{"compound": "gaseous AlMe(OSiH3)", "system": "name: methyl(siloxo)aluminium", "method": "CCSD(T)//ωB97X-D3(BJ)", "remark": "not checked against measurements", "ionisation energy (vertical) [eV]": 7.46, "IE_ad [eV]": 6.54, "electron affinity (vertical) [eV]": 1.03, "adiabatic electron affinity (AEA) [eV]": 1.33, "vertical detachment energy (VDE) of the anion [eV]": 1.70}
{"compound": "gaseous Cu(OH)(Me-amd)", "system": "name: (N,N'-dimethylacetamidinato)(hydroxo)copper", "method": "ωB97M-V//ωB97X-D3(BJ)", "remark": "not checked against measurements", "ionisation energy (vertical) [eV]": 7.71, "vertical electron detachment energy of the rearranged anion [eV]": 2.92}